Simulation summary

formula & functional & remark & distance to the nearest Ta atom (at its lowest site) [Å] & height above the clean surface's outermost atom (at its lowest site) [Å] & Bader charge (at its lowest site) [e] & magnitude of its Hirshfeld spin moment (at its lowest site) [μB] \\
\hline
a single Ru adatom on Ta(110) with Au in a quarter of its top layer & r2SCAN+rVV10 & the added element's arrangement is assumed & 2.37 & 1.43 & -0.79 & 0.25 \\